Simulation summary

Within r2SCAN+D3(BJ), orthorhombic PbCdAs₂ (Ama2, orthorhombic) is found to have a DOS within ~0.4 eV of E_F of 0.164 states/eV per atom.